First-principles data

Hf at the coincidence interface of Cu(111) with Si-terminated 3C-SiC(111), most stable site, one solute atom per 0.72 nm², matched at 13:9 surface cells, rotated by 13.9°, SiC strained by -1.4% and -1.4% by r2SCAN meta-GGA (remark: an idealized interface, with no sites tried inside the SiC) → distance between the hafnium solute and its closest copper neighbor 2.57 Å, distance between the hafnium solute and its closest carbon neighbor 2.59 Å, distance between the hafnium solute and its closest silicon neighbor 2.72 Å, Bader charge of the Hf solute 1.57 e, μ_Hirshfeld(Hf solute) 0.00 Bohr magnetons, Voronoi volume of the Hf solute 13.3 Å^3